Compound & Case & Functional & Remark & Result \\
\hline
gaseous GeH2(NMe2) & name: (dimethylamido)dihydridogermanium & ωB97X-D3(BJ) & - & net atomic charge of germanium in the Hirshfeld scheme 0.21 e; q$_{Hirshfeld}$ of each terminal H on the central Ge -0.06 e; Hirshfeld (stockholder) charge on the dimethylamido moiety -0.08 e; Hirshfeld spin density on Ge 0.64; Hirshfeld spin population on each terminal H atom bonded to the central Ge 0.07; Hirshfeld spin population on the dimethylamido ligand 0.23 \\
gaseous GeMe(OH)⁺ & doublet, cation of: hydroxo(methyl)germanium & ωB97X-D3(BJ) & - & net atomic charge of germanium in the Hirshfeld scheme 0.79 e; q$_{Hirshfeld}$(CH₃) 0.21 e; Hirshfeld charge of the hydroxo ligand 0.00 e; Hirshfeld spin density on Ge 0.59; Hirshfeld spin population of the methyl group 0.29; Hirshfeld spin density on the hydroxide ligand 0.12 \\
gaseous GeF(dmamp)⁻ & doublet, rearranged, anion of: (1-dimethylamino-2-methyl-2-propoxo)fluorogermanium & ωB97X-D3(BJ) & the ion is at best metastable & net atomic charge of germanium in the Hirshfeld scheme -0.17 e; net atomic charge of fluorine in the Hirshfeld scheme -0.35 e; Hirshfeld spin density on Ge 0.83; Hirshfeld spin density on F 0.05 \\
gaseous Ge(SMe)4⁺ & doublet, cation of: tetrakis(methanethiolato)germane & ωB97X-D3(BJ) & - & net atomic charge of germanium in the Hirshfeld scheme 0.32 e; least positive Hirshfeld charge on one methanethiolato ligand 0.08 e; most positive Hirshfeld charge on one methanethiolato ligand 0.25 e; Hirshfeld spin density on Ge 0.01; lowest Hirshfeld spin population on one methanethiolato ligand 0.00; highest Hirshfeld spin population on one methanethiolato ligand 0.50 \\
gaseous GeCl3(NH2)⁺ & doublet, cation of: aminotrichlorogermane & ωB97X-D3(BJ) & - & net atomic charge of germanium in the Hirshfeld scheme 0.52 e; minimum Hirshfeld charge on a single Cl atom 0.00 e; maximum Hirshfeld atomic charge q$_{max}$(Cl) 0.01 e; total Hirshfeld charge of the coordinated NH2 group 0.46 e; Hirshfeld spin density on Ge 0.03; minimum Hirshfeld atomic spin population ρ$_{s}$(Cl) 0.00 \\
gaseous GeMeF2 & name: difluoro(methyl)germanium & ωB97X-D3(BJ) & - & net atomic charge of germanium in the Hirshfeld scheme 0.49 e; q$_{Hirshfeld}$(CH₃) 0.01 e; partial charge per F atom (Hirshfeld) -0.25 e; Hirshfeld spin density on Ge 0.67; Hirshfeld spin population of the methyl group 0.19; Hirshfeld spin population per F atom 0.07 \\
gaseous GeF4(py) & name: tetrafluoro(pyridine)germanium & ωB97X-D3(BJ) & - & net atomic charge of germanium in the Hirshfeld scheme 0.63 e; minimum Hirshfeld charge on a single F atom -0.26 e; maximum Hirshfeld atomic charge q$_{max}$(F) -0.24 e; Hirshfeld charge on the pyridine ligand 0.33 e \\
gaseous GeH2Cl⁺ & singlet, cation of: chlorogermyl radical & ωB97X-D3(BJ) & - & net atomic charge of germanium in the Hirshfeld scheme 0.79 e; partial charge per H atom (Hirshfeld) 0.06 e; net atomic charge of chlorine in the Hirshfeld scheme 0.09 e \\
gaseous GeCl3(NHMe)⁺ & doublet, cation of: trichloro(methylamino)germane & ωB97X-D3(BJ) & - & net atomic charge of germanium in the Hirshfeld scheme 0.52 e; partial charge per Cl atom (Hirshfeld) -0.01 e; Hirshfeld charge on the methylamido ligand 0.52 e; Hirshfeld spin density on Ge 0.03; Hirshfeld spin population per Cl atom 0.02; Hirshfeld spin population on the methylamido ligand 0.94 \\
gaseous GeEt⁺ & singlet, cation of: ethylgermanium & ωB97X-D3(BJ) & - & net atomic charge of germanium in the Hirshfeld scheme 0.78 e; sum of Hirshfeld atomic charges over the CH2CH3 ligand 0.22 e \\
gaseous GeMe3⁺ & singlet, cation of: trimethylgermanium & ωB97X-D3(BJ) & - & net atomic charge of germanium in the Hirshfeld scheme 0.72 e; Hirshfeld charge on each CH3 ligand 0.09 e \\
gaseous Ge(CF3)⁺ & singlet, rearranged, cation of: (trifluoromethyl)germanium & ωB97X-D3(BJ) & - & net atomic charge of germanium in the Hirshfeld scheme 0.78 e \\
gaseous GeCl2Br2⁺ & doublet, cation of: dibromodichlorogermane & ωB97X-D3(BJ) & - & net atomic charge of germanium in the Hirshfeld scheme 0.46 e; partial charge per Cl atom (Hirshfeld) 0.03 e; partial charge per Br atom (Hirshfeld) 0.24 e; Hirshfeld spin density on Ge 0.01; Hirshfeld spin population per Cl atom 0.00; Hirshfeld spin population per Br atom 0.50 \\
gaseous Ge(NHMe)4 & name: tetrakis(methylamino)germane & ωB97X-D3(BJ) & - & net atomic charge of germanium in the Hirshfeld scheme 0.53 e; Hirshfeld charge on each methylamido ligand -0.13 e \\
gaseous GeH2Et2⁺ & doublet, cation of: diethylgermane & ωB97X-D3(BJ) & - & net atomic charge of germanium in the Hirshfeld scheme 0.51 e; q$_{Hirshfeld}$ of each terminal H on the central Ge -0.01 e; least positive Hirshfeld charge on one ethyl ligand 0.11 e; most positive Hirshfeld charge on one ethyl ligand 0.41 e; Hirshfeld spin density on Ge 0.22; Hirshfeld spin population on each terminal H atom bonded to the central Ge 0.01 \\
gaseous GeF2I2 & name: difluorodiiodogermane & ωB97X-D3(BJ) & - & net atomic charge of germanium in the Hirshfeld scheme 0.45 e; partial charge per F atom (Hirshfeld) -0.22 e; partial charge per I atom (Hirshfeld) 0.00 e \\
gaseous Ge(NH2)3 & name: triamidogermanium & ωB97X-D3(BJ) & - & net atomic charge of germanium in the Hirshfeld scheme 0.35 e; partial charge carried by each NH₂ moiety in the Hirshfeld scheme -0.12 e; Hirshfeld spin density on Ge 0.59; Hirshfeld spin population on each NH2 ligand 0.14 \\
gaseous GeOCl⁺ & singlet, cation of: chlorooxogermanium & ωB97X-D3(BJ) & - & net atomic charge of germanium in the Hirshfeld scheme 0.99 e; net atomic charge of oxygen in the Hirshfeld scheme -0.21 e; net atomic charge of chlorine in the Hirshfeld scheme 0.22 e \\
gaseous GeMe4⁺ & doublet, cation of: tetramethylgermane & ωB97X-D3(BJ) & - & net atomic charge of germanium in the Hirshfeld scheme 0.55 e; least positive Hirshfeld group charge among the methyl ligands 0.05 e; maximum Hirshfeld charge on a single methyl ligand 0.30 e; Hirshfeld spin density on Ge 0.17; min. Hirshfeld spin on one Me ligand 0.04; Hirshfeld spin pop. per CH3 ligand (max) 0.71 \\
gaseous GeMeBr⁺ & doublet, cation of: bromo(methyl)germanium & ωB97X-D3(BJ) & - & net atomic charge of germanium in the Hirshfeld scheme 0.68 e; q$_{Hirshfeld}$(CH₃) 0.19 e; net atomic charge of bromine in the Hirshfeld scheme 0.13 e; Hirshfeld spin density on Ge 0.58; Hirshfeld spin population of the methyl group 0.25; Hirshfeld spin density on Br 0.17 \\
gaseous GeMe3⁻ & singlet, anion of: trimethylgermanium & ωB97X-D3(BJ) & - & net atomic charge of germanium in the Hirshfeld scheme -0.15 e; Hirshfeld charge on each CH3 ligand -0.28 e \\
gaseous GeH3(SiMe3)⁺ & doublet, cation of: (trimethylsilyl)germane & ωB97X-D3(BJ) & - & net atomic charge of germanium in the Hirshfeld scheme 0.41 e; q$_{Hirshfeld}$ of each terminal H on the central Ge 0.00 e; Hirshfeld charge on the trimethylsilyl ligand 0.59 e; Hirshfeld spin density on Ge 0.46; Hirshfeld spin population on each terminal H atom bonded to the central Ge 0.03; Hirshfeld spin population on the trimethylsilyl ligand 0.45 \\
gaseous GeMe2Cl2⁺ & doublet, cation of: dichlorodimethylgermane & ωB97X-D3(BJ) & - & net atomic charge of germanium in the Hirshfeld scheme 0.53 e; least positive Hirshfeld group charge among the methyl ligands 0.14 e; maximum Hirshfeld charge on a single methyl ligand 0.31 e; partial charge per Cl atom (Hirshfeld) 0.01 e; Hirshfeld spin density on Ge 0.15; min. Hirshfeld spin on one Me ligand 0.07 \\
gaseous Ge(O)Me2⁺ & doublet, cation of: dimethyloxogermanium & ωB97X-D3(BJ) & - & net atomic charge of germanium in the Hirshfeld scheme 0.77 e; net atomic charge of oxygen in the Hirshfeld scheme -0.09 e; Hirshfeld charge on each CH3 ligand 0.16 e; Hirshfeld spin density on Ge 0.02; Hirshfeld spin density on O 0.92; Hirshfeld ρ$_{s}$ per Me ligand 0.03 \\